Within r2SCAN+rVV10, the Ag4BaTe3(100) surface (space group P4/mmm) (a half layer of Ag2Te2 termination above BaAg2Te, from the bulk band edges) is found to have an ionisation energy of 5.03 eV.
A dilute Ir solute in Al2Ti5C3 (space group R-3m) was studied in r²SCAN (remark: it replaces Al; with a chemical potential of -0.78 eV for the replaced atom), where its ΔH_sol (elemental solute reference) equals -0.50 eV.
the chalcopyrite silver aluminum disulfide(110) surface (S termination above AgAl) was studied in r²SCAN, where its surface energy σ equals 0.57 J m-2.
Within HSE, the (100) surface of arsenopyrite-type RhP2 (space group P21/c) (ending in P over Rh, from the bulk band edges) is found to have an E_vac − E_CBM of 4.64 eV.